When the gas-phase dissociation AsCl2(hmds) → AsCl(hmds) + Cl (hmds: bis(trimethylsilyl)amido) is calculated with r2SCAN-D4//ωB97X-D3(BJ) (remark: not checked against measurements), the bond dissociation energy at 0 K is 3.21 eV.